Computed values

formula, space group, system, method, computed minimum direct energy gap [eV]
Cd3ZnS3Se, Pm, +1.5% [010] uniaxial strain, GLLB-SC, 2.313
In3GaTe4, -, atomically thin sheet, PBEsol+D3, 1.248
ScAlBN3, P3m1, -, DFT (PBE), 2.182
Mg3Zn5O8, P3m1, -, mBJ, 3.090